First-principles data

| crystal | symmetry | theory | result |
|---|---|---|---|
| La6GeP2Se3 | C2/m, #12 | r2SCAN+rVV10 | dNN(La–P) 2.97 angstrom; dNN(La–Ge) 3.01 angstrom; dNN(La–Se) 3.09 angstrom |
| AgC2O2 | P21/c | r2SCAN+rVV10 shifted to the HSE06 gap | refractive index at 589 nm nearly normal to the bc plane 1.89; refractive index nb at 589 nm 2.27; n at 589 nm along the indicatrix axis 9° from the crystallographic c axis 2.35 |
| Ca5Zn3 | P4/mmm, #123 | r²SCAN | N_3d(EF) of Ca in states/(eV·Ca atom) 0.75; N_3d(EF) of Zn in states/(eV·Zn atom) 0.007 |
| MgHfPd | P4/nmm, #129 | r²SCAN | electric field gradient Vzz at Mg 0.43 ×10²¹ V/m²; asymmetry parameter η of the Mg EFG tensor 0.00; modulus of the magnesium nuclear quadrupole coupling e²Qq/h 2.09 MHz; frequency of the uppermost Mg NQR line 0.627 MHz; electric field gradient Vzz at Hf 11.5 ×10²¹ V/m²; asymmetry parameter η of the Hf EFG tensor 0.00 |
| Ba2ScUS6 | P21/c, #14 | r2SCAN+rVV10 | S 3p PDOS per atom integrated over occupied states 4.8; normalized first moment of the occupied S 3p projected density of states about the VBM -1.98 eV |
| KTlPdBr6 | C2, #5 | r2SCAN+rVV10 | K 3p PDOS per atom integrated over occupied states 6.0; normalized first moment of the occupied K 3p projected density of states about the VBM -12.68 eV; Tl 6s PDOS per atom integrated over occupied states 1.2; normalized first moment of the occupied Tl 6s projected density of states about the VBM -6.13 eV; Tl 6p PDOS per atom integrated over occupied states 1.4; Pd 4d PDOS per atom integrated over occupied states 8.9 |
| La2RhAgZn4 | Amm2 | r²SCAN | bare conduction-electron plasma energy Ep 3.58 eV; lowest unscreened intraband plasma energy over electric-field directions 3.02 eV; ħω of the lowest plasmon 12.24 eV; Q_LSP (−ε′/ε″) at 633 nm 0.09; total solar absorptance of an opaque surface 39 %; visible light transmittance of a 10 nm film 23 % |
| Au8Ge | I4/mmm, #139 | r²SCAN | bulk modulus K 139 GPa |